First-principles data

formula, symmetry, system, method, remark, result
VRuNiGa, I-4m2, "Fe-for-Ni substitution, sublattice concentration 1/8", WC, -, density of states within about 0.4 eV of the Fermi level 0.789 states/eV per atom; spin polarisation near the Fermi level -4.08 %; net spin moment of the cell 0.564 μB; largest spin moment on one atom 1.460 μB
CrGeO₄, I4₁md, -, PET-OMat-S (machine-learned potential), -, bulk modulus 205 GPa
NaCl-type InAs, -, -, PBEsol+D3, -, density of states within about 0.4 eV of the Fermi level 0.565 states/eV per atom
La₂NiPtO₆, C2/m, "Cr-for-Ni substitution, sublattice concentration 1/4", PBEsol+DMFT, not the ground state, largest lasting moment of a d shell in the paramagnet 3.416 μB; largest instantaneous moment of a d shell 3.565 μB
ordered AlP₀.₃₇₅As₀.₅Sb₀.₁₂₅, Pm, "neutral Sb vacancy, 64-atom host supercell", TM, -, net spin moment of the cell 1 μB; largest spin moment on one atom 0.060 μB
NiIn6Bi2, P-62m, "(10-10) surface, 6.9 Å film", DFT (LDA), -, theoretical band gap 0.00 eV
Ac4Se2TeSH4, C2/m, -, CAM-B3LYP, doubtful: it includes the strain energy of another functional's geometry, energy of mixing from Ac2SeTeH2 and Ac2SeSH2 in the P-3m1 structure -4.701 meV/atom
WMoS4, -, "neutral Mo vacancy in a sheet, 24-atom cell, from the pure elements", rSCAN, doubtful: it includes the strain energy of another functional's geometry, formation energy 7.41 eV